Simulation summary

compound	symmetry	system	functional	density of states within about 0.4 eV of the Fermi level [states/eV per atom]	spin polarisation near the Fermi level [%]	net spin moment of the cell [μB]	largest spin moment on one atom [μB]
Mn3Ge	Pm-3m, no. 221	Au substitutional on Ge (Au_Ge), 1 out of 8	DFT (r2SCAN)	0.769	-40.70	78.99	3.489